Calculated properties

Formula; Case; Theory; Remark; Result
amorphous phase of InGaZnO4 (3 K/ps quench); O atom (neighbours In at 2.05 Å (which has 6 O), In at 2.06 Å (6 O), In at 2.34 Å (6 O)), pristine structure from quench run 4, 1 eV line broadening, absolute energy scale set by the measured peak of ZnO; r²SCAN with a full core hole; "such values missed their lab check; a learned potential made the glass"; "onset of the O K-edge absorption (where the cross-section reaches 0.25 Mb) 531.23 eV; centroid of the O K-edge absorption (over 528 to 548 eV) 538.10 eV; peak energy of the O K-edge absorption (1st of 3 peaks) 532.8 eV; peak energy of the O K-edge absorption (2nd of 3 peaks) 536.5 eV; peak energy of the O K-edge absorption (3rd of 3 peaks) 541.8 eV"
amorphous oxide with a metal composition of In:Ga:Zn = 5:1:3; "O atom (neighbours Zn at 2.01 Å (which has 4 O), In at 2.13 Å (5 O), In at 2.15 Å (5 O), Zn at 2.16 Å (4 O); 2.31 Å from the defect) at an O vacancy (charge +2; the missing O was bonded to 2 In, 1 Ga and 1 Zn; nearest metals In at 2.3 Å, In at 2.3 Å, Zn at 2.5 Å, Ga at 2.9 Å and In at 3.3 Å), smeared by 1 eV, energy axis anchored to the peak position measured for ZnO"; LAK with a full core hole on r²SCAN geometries; "such values missed their lab check; a learned potential made the glass; the structure isn't a minimum in HSE06; includes a lasting rearrangement of the glass"; "onset of the O K-edge absorption (where the cross-section reaches 0.25 Mb) 530.90 eV; centroid of the O K-edge absorption (over 528 to 548 eV) 538.72 eV; peak energy of the O K-edge absorption (1st of 2 peaks) 532.8 eV; peak energy of the O K-edge absorption (2nd of 2 peaks) 541.3 eV"
amorphous In-Ga-Zn oxide (In:Ga:Zn = 1:3:2); "O atom (neighbours Ga at 1.92 Å (which has 4 O), Ga at 1.93 Å (4 O), In at 2.14 Å (5 O); 2.51 Å from the defect) at an O vacancy (charge +2; the missing O was bonded to 1 In and 3 Ga; nearest metals Ga at 2.2 Å, In at 2.3 Å, Ga at 2.5 Å, Ga at 2.6 Å and Ga at 3.0 Å), 1 eV broadening, energy scale calibrated to ZnO's measured peak"; LAK with a full core hole on r²SCAN geometries; "such values missed their lab check; a learned potential made the glass"; "onset of the O K-edge absorption (where the cross-section reaches 0.25 Mb) 531.97 eV; centroid of the O K-edge absorption (over 528 to 548 eV) 538.31 eV; peak energy of the O K-edge absorption (1st of 4 peaks) 533.6 eV; peak energy of the O K-edge absorption (2nd of 4 peaks) 538.3 eV; peak energy of the O K-edge absorption (3rd of 4 peaks) 544.0 eV; peak energy of the O K-edge absorption (4th of 4 peaks) 546.6 eV"